DFT results

MgHgSe$_{2}$ (Pm) was studied in GGA-PBEsol, where its relative energy E$_{rel}$ (reference: Cm ordering) equals 0.970 meV atom⁻¹.
Ni$_{2}$Pd$_{2}$Au$_{3}$In$_{2}$ (P$\bar{1}$) (P$\bar{1}$ ordering, 57% unlike pairs) was studied in HSEsol+SOC (remark: doubtful: it includes the strain energy of another functional's geometry), where its relative energy E$_{rel}$ (reference: Cm ordering) equals -8.132 meV atom⁻¹.
Within HSE, Ru$_{2}$PdNiSiGe$_{3}$ (Pm) (remark: doubtful: it includes the strain energy of another functional's geometry) is found to have a relative energy E$_{rel}$ (reference: Cm ordering) of -0.178 meV atom⁻¹.
Na$_{2}$BaSrB$_{2}$O$_{6}$ (C2/m) (C2/m ordering, 40% unlike pairs) was studied in PBE0-1/3 (remark: doubtful: it includes the strain energy of another functional's geometry), where its relative energy E$_{rel}$ (reference: Cm ordering) equals -0.276 meV atom⁻¹.
In$_{2}$AlGa$_{3}$Se$_{6}$ (P$\bar{1}$) (P$\bar{1}$ ordering, 40% unlike pairs) was studied in HSE06+D3(BJ) (remark: doubtful: it includes the strain energy of another functional's geometry), where its relative energy E$_{rel}$ (reference: Cm ordering) equals 1.887 meV atom⁻¹.